Computed values

SiO2 layer on Si0.75Ge0.25(001) strained to match silicon in-plane, Si dangling bond (backed by two Si and one Ge, a model of the Pb1 centre) near the interface, 1.0 Å into the Si0.75Ge0.25 from interface 1, total charge +1, reaction: Si-H + H in a bond of the channel → bare Si + H2 / HISS (remark: one path at one site in one model; the H2 is bound to the site; the reactants have a lower arrangement; the same calculation in HSE06 missed its lab check) / energy of the initial state relative to the neutral dangling bond alone, H2 in the gas and a hole at the valence edge of Si0.75Ge0.25 -0.08 eV